Relaxed structures from a DFT study of Mg substituting for Al at the Σ5 (310)[001] symmetric tilt grain boundary in CsCl-type RhAl

They can include metastable forms and reference structures, such as a clean host or a free molecule. Learned potentials proposed many of the starting structures, and made any amorphous part.

A slab (Al77MgRh78), relaxed in r2SCAN with the first 24 atoms held:
156
Lattice="8.9356 0 0 0 9.419 0 0 0 38.47" pbc="T T F"
Al 1.491 3.22 15.878
Al 4.47 3.22 15.878
Al 7.448 3.22 15.878
Rh 0.002 1.298 16.538
Rh 2.98 1.298 16.538
Rh 5.959 1.298 16.538
Al 1.491 6.065 16.52
Al 4.47 6.065 16.52
Al 7.448 6.065 16.52
Rh 0.002 4.334 17.822
Rh 2.98 4.334 17.822
Rh 5.959 4.334 17.822
Al 1.491 8.882 17.813
Al 4.47 8.882 17.813
Al 7.448 8.882 17.813
Rh 0.002 1.294 19.109
Rh 2.98 1.294 19.109
Rh 5.959 1.294 19.109
Al 1.491 6.041 19.126
Al 4.47 6.041 19.126
Al 7.448 6.041 19.126
Al 1.491 3.213 19.758
Al 4.47 3.213 19.758
Al 7.448 3.213 19.758
Al 1.491 3.187 6.507
Al 4.47 3.187 6.507
Al 7.448 3.187 6.507
Rh 0.002 1.377 7.342
Rh 2.98 1.377 7.342
Rh 5.959 1.377 7.342
Al 1.49 8.892 8.113
Al 4.469 8.892 8.113
Al 7.448 8.892 8.113
Rh 0.002 4.239 8.2
Rh 2.981 4.239 8.199
Rh 5.959 4.239 8.199
Al 1.491 2.376 9.122
Al 4.469 2.376 9.122
Al 7.448 2.376 9.122
Rh 0.001 7.112 9.134
Rh 2.979 7.112 9.134
Rh 5.958 7.112 9.134
Al 1.491 5.229 9.982
Al 4.469 5.229 9.982
Al 7.448 5.229 9.982
Rh 0.001 0.485 10.089
Rh 2.98 0.485 10.089
Rh 5.958 0.485 10.089
Al 1.49 7.983 10.946
Al 4.469 7.983 10.946
Al 7.447 7.983 10.946
Rh 0.002 3.312 11.01
Rh 2.981 3.312 11.01
Rh 5.959 3.312 11.01
Al 1.49 1.414 11.94
Al 4.469 1.414 11.94
Al 7.448 1.414 11.94
Rh 0.001 6.097 11.978
Rh 2.98 6.097 11.978
Rh 5.958 6.098 11.977
Al 1.491 4.205 12.873
Al 4.469 4.205 12.872
Al 7.448 4.205 12.872
Rh 0.001 8.924 12.861
Rh 2.98 8.924 12.861
Rh 5.958 8.924 12.861
Rh 0.001 2.345 13.82
Rh 2.98 2.345 13.82
Rh 5.958 2.345 13.82
Al 1.491 7.049 13.834
Al 4.469 7.049 13.834
Al 7.448 7.049 13.834
Al 1.491 0.437 14.751
Al 4.469 0.437 14.751
Al 7.448 0.437 14.751
Rh 0.001 5.091 14.783
Rh 2.98 5.091 14.783
Rh 5.959 5.091 14.782
Rh 0.002 7.951 15.736
Rh 2.981 7.951 15.736
Rh 5.959 7.951 15.736
Rh 0.001 7.935 19.902
Rh 2.979 7.935 19.902
Rh 5.958 7.935 19.903
Al 1.49 0.422 20.874
Al 4.47 0.422 20.874
Al 7.447 0.422 20.874
Rh 0.001 5.08 20.886
Rh 2.98 5.08 20.886
Rh 5.958 5.08 20.887
Rh 0.001 2.325 21.836
Rh 2.979 2.324 21.836
Rh 5.958 2.325 21.837
Al 1.49 7.029 21.796
Al 4.469 7.028 21.797
Al 7.447 7.028 21.797
Al 1.49 4.177 22.774
Al 4.468 4.177 22.775
Al 7.449 4.177 22.775
Rh 0.001 8.911 22.778
Rh 2.98 8.911 22.778
Rh 5.958 8.91 22.78
Al 1.49 1.394 23.691
Al 4.468 1.394 23.69
Al 7.448 1.394 23.69
Rh 0.002 6.086 23.699
Rh 2.979 6.086 23.699
Rh 5.958 6.086 23.701
Al 1.49 7.98 24.649
Al 4.465 7.98 24.649
Al 7.451 7.98 24.649
Rh 0.004 3.264 24.662
Rh 2.977 3.264 24.662
Rh 5.958 3.267 24.66
Rh 0.003 0.464 25.586
Rh 2.977 0.464 25.587
Rh 5.958 0.463 25.587
Al 1.49 5.151 25.612
Al 4.46 5.151 25.607
Al 7.456 5.151 25.607
Rh 0.004 7.053 26.517
Rh 2.976 7.053 26.517
Rh 5.957 7.054 26.511
Al 1.49 2.341 26.603
Al 4.466 2.338 26.572
Al 7.45 2.338 26.572
Rh 5.958 4.208 27.45
Rh 2.985 4.212 27.462
Rh 8.931 4.212 27.462
Al 1.49 8.971 27.474
Al 4.469 8.974 27.471
Al 7.447 8.974 27.471
Al 1.49 6.078 28.434
Al 4.477 6.112 28.4
Al 7.438 6.112 28.4
Rh 3.007 1.421 28.485
Rh 8.909 1.42 28.485
Rh 5.958 1.452 28.497
Rh 2.983 8.018 29.264
Rh 5.957 8.032 29.27
Rh 8.932 8.018 29.263
Al 4.475 3.34 29.47
Al 7.44 3.34 29.47
Mg 1.49 3.257 29.718
Rh 5.957 5.238 30.191
Rh 3.036 5.285 30.219
Rh 8.878 5.285 30.219
Al 1.49 0.368 30.301
Al 4.461 0.43 30.328
Al 7.455 0.43 30.328
Al 1.49 6.972 31.209
Al 4.492 6.994 31.224
Al 7.422 6.994 31.224
Rh 0.001 8.779 31.974
Rh 2.979 8.779 31.973
Rh 5.958 8.816 31.978

A slab (Al77MgRh78), relaxed in r2SCAN with the first 24 atoms held:
156
Lattice="8.9356 0 0 0 9.419 0 0 0 38.47" pbc="T T F"
Al 1.491 3.22 15.878
Al 4.47 3.22 15.878
Al 7.448 3.22 15.878
Rh 0.002 1.298 16.538
Rh 2.98 1.298 16.538
Rh 5.959 1.298 16.538
Al 1.491 6.065 16.52
Al 4.47 6.065 16.52
Al 7.448 6.065 16.52
Rh 0.002 4.334 17.822
Rh 2.98 4.334 17.822
Rh 5.959 4.334 17.822
Al 1.491 8.882 17.813
Al 4.47 8.882 17.813
Al 7.448 8.882 17.813
Rh 0.002 1.294 19.109
Rh 2.98 1.294 19.109
Rh 5.959 1.294 19.109
Al 1.491 6.041 19.126
Al 4.47 6.041 19.126
Al 7.448 6.041 19.126
Al 1.491 3.213 19.758
Al 4.47 3.213 19.758
Al 7.448 3.213 19.758
Al 1.491 3.189 6.507
Al 4.47 3.189 6.507
Al 7.448 3.189 6.507
Rh 0.001 1.379 7.342
Rh 2.98 1.379 7.342
Rh 5.958 1.379 7.342
Al 1.49 8.894 8.113
Al 4.469 8.894 8.113
Al 7.447 8.894 8.113
Rh 0.002 4.242 8.2
Rh 2.981 4.242 8.2
Rh 5.959 4.242 8.2
Al 1.491 2.378 9.122
Al 4.469 2.378 9.122
Al 7.448 2.378 9.122
Rh 0 7.114 9.133
Rh 2.979 7.114 9.133
Rh 5.957 7.113 9.133
Al 1.49 5.231 9.983
Al 4.469 5.231 9.983
Al 7.448 5.231 9.983
Rh 0.001 0.487 10.089
Rh 2.979 0.487 10.089
Rh 5.958 0.487 10.089
Al 1.49 7.984 10.946
Al 4.469 7.984 10.946
Al 7.447 7.984 10.946
Rh 0.002 3.314 11.01
Rh 2.98 3.314 11.01
Rh 5.959 3.314 11.01
Al 1.49 1.415 11.94
Al 4.469 1.415 11.94
Al 7.447 1.415 11.94
Rh 0.001 6.099 11.978
Rh 2.98 6.099 11.978
Rh 5.958 6.099 11.978
Al 1.491 4.206 12.873
Al 4.469 4.206 12.873
Al 7.448 4.206 12.873
Rh 0.001 8.925 12.861
Rh 2.98 8.925 12.861
Rh 5.958 8.925 12.862
Rh 0.001 2.346 13.82
Rh 2.98 2.346 13.82
Rh 5.958 2.346 13.82
Al 1.491 7.049 13.834
Al 4.469 7.049 13.834
Al 7.448 7.049 13.834
Al 1.491 0.437 14.751
Al 4.469 0.438 14.751
Al 7.448 0.438 14.751
Rh 0.001 5.091 14.783
Rh 2.98 5.091 14.783
Rh 5.958 5.091 14.783
Rh 0.002 7.951 15.736
Rh 2.98 7.951 15.736
Rh 5.959 7.951 15.736
Rh 0 7.935 19.902
Rh 2.979 7.935 19.902
Rh 5.958 7.935 19.902
Al 1.49 0.422 20.874
Al 4.469 0.422 20.874
Al 7.447 0.422 20.874
Rh 0.001 5.08 20.886
Rh 2.98 5.08 20.886
Rh 5.958 5.08 20.886
Rh 0.001 2.323 21.837
Rh 2.979 2.323 21.837
Rh 5.958 2.323 21.838
Al 1.49 7.03 21.794
Al 4.469 7.03 21.794
Al 7.447 7.03 21.794
Al 1.49 4.175 22.772
Al 4.468 4.176 22.772
Al 7.447 4.176 22.772
Rh 0.001 8.91 22.779
Rh 2.98 8.91 22.779
Rh 5.958 8.911 22.78
Al 1.49 1.392 23.692
Al 4.468 1.391 23.693
Al 7.448 1.391 23.693
Rh 0.001 6.088 23.695
Rh 2.979 6.088 23.695
Rh 5.958 6.088 23.695
Rh 0 3.264 24.659
Rh 2.98 3.264 24.659
Rh 5.958 3.263 24.66
Al 1.49 7.982 24.651
Al 4.468 7.98 24.65
Al 7.447 7.98 24.65
Rh 0.002 0.458 25.592
Rh 2.978 0.458 25.592
Rh 5.957 0.459 25.596
Al 1.49 5.159 25.593
Al 4.471 5.159 25.593
Al 7.444 5.159 25.593
Rh 0.002 7.056 26.518
Rh 2.977 7.056 26.518
Rh 5.957 7.051 26.519
Al 1.49 2.329 26.574
Al 4.471 2.329 26.576
Al 7.444 2.329 26.576
Rh 2.982 4.216 27.437
Rh 5.957 4.206 27.445
Rh 8.932 4.216 27.436
Al 1.489 8.982 27.517
Al 4.462 8.965 27.488
Al 7.452 8.965 27.488
Al 1.489 6.117 28.411
Al 4.457 6.113 28.41
Al 7.457 6.113 28.41
Rh 5.957 1.437 28.515
Rh 3.006 1.456 28.479
Rh 8.909 1.456 28.48
Rh 2.98 8.014 29.3
Rh 5.957 8.01 29.28
Rh 8.934 8.015 29.3
Al 1.489 3.342 29.402
Al 4.462 3.309 29.473
Al 7.452 3.309 29.473
Rh 0.002 5.204 30.188
Rh 2.974 5.204 30.188
Rh 5.956 5.191 30.173
Al 4.455 0.386 30.352
Al 7.459 0.386 30.353
Mg 1.49 0.581 30.521
Al 4.494 6.907 31.208
Al 7.419 6.907 31.208
Al 1.488 6.971 31.209
Rh 5.957 8.742 31.987
Rh 3.067 8.639 32.054
Rh 8.846 8.64 32.054
